First-principles data

HfCl$_{4}$ [P2/c, No. 13], S substitutional on Cl (SCl)
functional: the study of a defect (r2SCAN+rVV10, against HSE06's band edges)
mid-gap defect formation energy in the most favourable chemical-potential limit: 1.04 eV

TmHfN$_{2}$ [P6$_{3}$/mmc, No. 194], (10$\bar{1}$2)-oriented surface
functional: DFT (r2SCAN)
surface energy per unit area: 1.9 J/m2

Ag$_{3}$PSe$_{4}$ [Pmn2$_{1}$, No. 31]
functional: DD-RSH-CAM with spin-orbit coupling
calculated smallest vertical gap relative to the band gap E$_{g}$, both from DD-RSH-CAM: 0.11 eV

Sc$_{2}$B$_{3}$C [P6/mmm, No. 191]
functional: DFT (r2SCAN)
average volume per atom: 9 A^3/atom

MnInReO$_{7}$ [P$\bar{3}$, No. 147]
functional: r2SCAN+U+rVV10
heat of formation: -1.8 eV per atom

Mo$_{3}$N$_{4}$ [P6$_{3}$/mmc, No. 194], (0001)-oriented surface
functional: r2SCAN+rVV10
surface energy per unit area: 1.5 J/m2

AcAu$_{2}$ [P6/mmm, No. 191]
functional: r2SCAN+rVV10
bulk elastic modulus: 83 GPa

VMo$_{2}$CrAl$_{6}$Si$_{2}$ [P1, No. 1]
functional: DFT (r2SCAN)
magnetic moment per atom: 0.0 μB per atom

Li$_{4}$CdIn$_{2}$GeTe$_{2}$S$_{6}$ [P2, No. 3]
functional: DFT (r2SCAN)
average volume per atom: 24 A^3/atom

TaNbO$_{5}$ [P2$_{1}$/m, No. 11]
functional: DFT (r2SCAN)
shear modulus μ: 60 GPa
modulus of elasticity: 163 GPa

delta-SrSiO$_{3}$
functional: DFT (r2SCAN)
heat of formation: -3.3 eV per atom
measured: SrSiO3 (C2/c): formation enthalpy -371.2 kcal/mol (single crystal, 298 K)

Ag$_{3}$ReO$_{4}$Te [P2$_{1}$2$_{1}$2$_{1}$, No. 19]
functional: DFT (r2SCAN)
magnetic moment per atom: 0.0 μB per atom

Co2SnAs [P21/c], (010) surface
functional: r2SCAN+rVV10
surface energy per unit area: 1.6 J/m2

ZrCuAuP2 [P3m1]
functional: DFT (r2SCAN)
crystallographic density D$_{x}$: 8.07 g/cc
energy relative to competing phases: 141 meV/atom
E$_{coh}$ per atom: 4.54 eV per atom
total density of states (TDOS) at E$_{F}$: 0.11 per eV per atom

SrLa$_{12}$Sn$_{2}$MoO$_{24}$ [P$\bar{1}$, No. 2]
functional: DFT (r2SCAN)
average volume per atom: 17 A^3/atom

Cr$_{2}$Be$_{3}$Si [P4$_{3}$32, No. 212], (100)-oriented surface
functional: DFT (r2SCAN)
surface energy per unit area: 2.4 J/m2

Ca$_{5}$Pt$_{3}$ [I4/mcm, No. 140], (001)-oriented surface
functional: DFT (r2SCAN)
surface energy per unit area: 0.6 J/m2

Mg$_{4}$Al$_{6}$O$_{12}$S [I$\bar{4}$3m, No. 217]
functional: DFT (r2SCAN)
shear modulus μ: 44 GPa
modulus of elasticity: 117 GPa

Ca$_{3}$MoO$_{6}$ [R3, No. 146]
functional: DFT (r2SCAN)
crystallographic density D$_{x}$: 3.91 g/cc
energy relative to competing phases: 28 meV/atom
E$_{coh}$ per atom: 5.81 eV per atom

PbZrO$_{3}$ [Amm2, No. 38], start: r²SCAN, carriers: electrons
functional: G0W0 from r2SCAN
G₀W₀ conduction-band effective mass in the light-mass direction: 0.35 m0
electron effective mass m* from one-shot GW along the axis of largest mass: 0.49 m0
assured conduction-band density of states effective mass in the G0W0 approximation: 0.66 m0
G0W0 Fermi surface complexity factor for electrons: 2.1
assured electron complexity factor (G0W0): 2.1

Rh$_{2}$Ir$_{5}$Sn$_{6}$Po$_{2}$ [P$\bar{3}$m1, No. 164]
functional: DFT (r2SCAN)
crystallographic density D$_{x}$: 12.13 g/cc
energy relative to competing phases: 34 meV/atom
E$_{coh}$ per atom: 4.93 eV per atom
total density of states (TDOS) at E$_{F}$: 0.47 per eV per atom

Li$_{3}$MgTaO$_{5}$ [P$\bar{1}$, No. 2], neutral Ta monovacancy (VTa), tantalum chemical potential at its upper limit
functional: DFT (r2SCAN)
ΔE$_{f}$: 15.7 eV

Mg$_{2}$RhSn [P6$_{3}$/mmc, No. 194]
functional: DFT (r2SCAN)
bulk elastic modulus: 90 GPa

Cu$_{2}$Ti$_{5}$O$_{12}$ [P2/c, No. 13], (21$\bar{1}$)-oriented surface
functional: r2SCAN+U+rVV10
surface energy per unit area: 0.8 J/m2